Calculated properties

am-InGaZnO4, Ga atom (bonded to 4 O; 3.60 Å from the defect) at interstitial H (charge +1; as a hydroxyl; nearest metals Zn at 2.4 Å, Ga at 2.5 Å, In at 2.8 Å, In at 2.9 Å and Zn at 2.9 Å)
functional: r2SCAN
remark: not checked against measurements; a learned potential made the glass; includes a lasting rearrangement of the glass; without the cell's charged background, about 0.2 eV higher per unit of positive charge; with the core hole its sign may differ
initial-state gallium 1s core-electron binding energy minus its mean value in the film without defects: 0.14 eV
Ga 1s binding energy shift without final-state effects, relative to the same atom in the absence of the defect: 0.05 eV